Formula  System  Functional  Remark  Result
a-InGaO (In:Ga = 1:5)  Ga atom (bonded to 5 O; 3.51 Å from the defect) at an O vacancy (charge 0; the missing O was bonded to 4 Ga; nearest metals Ga at 1.5 Å, Ga at 2.0 Å, Ga at 2.3 Å, Ga at 2.4 Å and Ga at 3.3 Å)  HSE06 on r²SCAN geometries  such values missed their lab check; a learned potential made the glass  NQCC C_Q for Ga-71 -22.7 MHz
non-crystalline Ga2O3  Ga atom (bonded to 4 O at 1.82 to 1.90 Å), defect-free, quenched sample 5  HSE06 on r²SCAN geometries  such values missed their lab check; a learned potential made the glass  NQCC C_Q for Ga-71 11.2 MHz
a-InGaO (In:Ga = 2:1)  Ga atom (bonded to 5 O at 1.87 to 2.12 Å), defect-free, quenched sample 6  r2SCAN  such values missed their lab check; a learned potential made the glass  NQCC C_Q for Ga-71 25.0 MHz; quadrupolar asymmetry parameter ηQ 0.79
amorphous Ga-Zn oxide (Ga:Zn = 1:1)  Ga atom (bonded to 4 O; 3.11 Å from the defect) at an O vacancy (charge +2; the missing O was bonded to 2 Ga and 1 Zn; nearest metals Zn at 2.5 Å, Ga at 2.9 Å, Ga at 2.9 Å, Zn at 2.9 Å and Ga at 3.1 Å)  r2SCAN  such values missed their lab check; a learned potential made the glass; includes a lasting rearrangement of the glass  NQCC C_Q for Ga-71 15.1 MHz; quadrupolar asymmetry parameter ηQ 0.43
a-GaZnO (Ga:Zn = 5:1)  Ga atom (bonded to 4 O; to 5 O without the defect; 2.25 Å from the defect) at an O vacancy (charge 0; the missing O was bonded to 3 Ga; nearest metals Ga at 1.6 Å, Ga at 1.7 Å, Ga at 2.3 Å, Ga at 3.2 Å and Ga at 3.3 Å)  r2SCAN  such values missed their lab check; a learned potential made the glass; includes a lasting rearrangement of the glass  NQCC C_Q for Ga-71 28.7 MHz; quadrupolar asymmetry parameter ηQ 0.63
a-InGaO (In:Ga = 1:2)  Ga atom (bonded to 4 O at 1.84 to 1.91 Å), defect-free, quenched sample 4  HSE06 on r²SCAN geometries  such values missed their lab check; a learned potential made the glass  NQCC C_Q for Ga-71 19.6 MHz
amorphous In-Ga-Zn oxide (In:Ga:Zn = 2:3:1)  Ga atom (bonded to 4 O; 3.57 Å from the defect) at interstitial H (charge -1; as H on metal; nearest metals Zn at 1.7 Å, Zn at 2.0 Å, In at 2.4 Å, In at 2.8 Å and Ga at 3.6 Å)  LAK on r²SCAN geometries  such values missed their lab check; a learned potential made the glass; usually not the lowest form at this charge; includes a lasting rearrangement of the glass; the sign means little, as η is near 1  NQCC C_Q for Ga-71 -12.8 MHz
amorphous oxide with a metal composition of In:Ga:Zn = 1:4:1  Ga atom (bonded to 4 O; 3.56 Å from the defect) at interstitial H (charge +1; as a hydroxyl; nearest metals Ga at 2.4 Å, Ga at 2.6 Å, In at 2.6 Å, Zn at 2.8 Å and In at 3.3 Å)  LAK on r²SCAN geometries  such values missed their lab check; a learned potential made the glass; includes a lasting rearrangement of the glass  NQCC C_Q for Ga-71 14.7 MHz
a-InGaO (In:Ga = 1:1)  Ga atom (bonded to 4 O at 1.80 to 1.94 Å), defect-free, quenched sample 5  HSE06 on r²SCAN geometries  such values missed their lab check; a learned potential made the glass  NQCC C_Q for Ga-71 -28.8 MHz
amorphous In-Ga-Zn oxide (In:Ga:Zn = 3:2:1)  Ga atom (bonded to 4 O; 3.87 Å from the defect) at an O vacancy (charge 0; the missing O was bonded to 1 In, 1 Ga and 1 Zn; nearest metals In at 1.8 Å, Ga at 2.5 Å, Zn at 2.6 Å, Zn at 2.7 Å and In at 3.3 Å)  HSE06 on r²SCAN geometries  such values missed their lab check; a learned potential made the glass; it may ionize in a larger cell  NQCC C_Q for Ga-71 10.9 MHz
a-GaZnO (Ga:Zn = 2:1)  Ga atom (bonded to 4 O at 1.83 to 1.86 Å), defect-free, quenched sample 5  HSE06 on r²SCAN geometries  such values missed their lab check; a learned potential made the glass  NQCC C_Q for Ga-71 -7.9 MHz
amorphous oxide with a metal composition of In:Ga:Zn = 1:1:2  Ga atom (bonded to 4 O; 3.29 Å from the defect) at an O vacancy holding one H (charge -1; as H on metal; the missing O was bonded to 1 Ga and 2 Zn; nearest metals Zn at 1.6 Å, Ga at 1.7 Å, Zn at 2.1 Å, Zn at 3.2 Å and Ga at 3.3 Å)  r2SCAN  such values missed their lab check; a learned potential made the glass; it may ionize in a larger cell; metals trap two of the electrons, and in HSE06 such forms are almost never as stable as charge +1  NQCC C_Q for Ga-71 -17.9 MHz; quadrupolar asymmetry parameter ηQ 0.80